With DFT-LDA, we obtain for IrNiSi2 [Pmn21] (+0.75% shear strain between [100] and [001]) a density of states within about 0.2 eV of the Fermi level of 0.179 states/eV per atom, an energy relative to the unstrained cell of 0.283 meV/atom and a shear stress of 0.926 GPa.

With MACE-MPA-0 (machine-learned potential), we obtain for FeGeO6Si [P2] (remark: without LO-TO splitting) a highest zone-center phonon of 978 cm⁻¹.

Calculations on cubic perovskite silver tantalate (-2% biaxial strain parallel to (001)) with DFT (PBEsol) yield an electron effective mass of 0.32 electron masses.

With DFT (PBE), we obtain for RuCoNiSi6 [P3m1] (+3.6% shear strain between [1-100] and [11-20]) a density of states within about 0.2 eV of the Fermi level of 0.374 states/eV per atom, an energy relative to the unstrained cell of 3.038 meV/atom and a shear stress of 1.829 GPa.

Calculations on ordered In0.5Al0.5As0.5Sb0.5 [Pmm2] with PET-MAD-S 1.6 (machine-learned potential) (remark: without LO-TO splitting) yield a highest zone-center phonon of 326 cm⁻¹.

With r2SCAN meta-GGA, we obtain for ordered Sr0.5Ca0.5SnO3 [P4/mmm] a calculated smallest direct gap of 3.293 eV.

With PET-MAD-S 1.6+D3(BJ) (machine-learned potential), we obtain for GeSc2Se2Te2 [Imm2] (-2% biaxial strain parallel to (001)) an energy relative to the unstrained cell of 9.958 meV/atom and a mean in-plane stress, positive in tension of -3.177 GPa.

With RPBE, we obtain for BaCa2F6 [P-3m1] (remark: doubtful: it includes the strain energy of another functional's geometry) a formation energy of -3.70 eV per atom.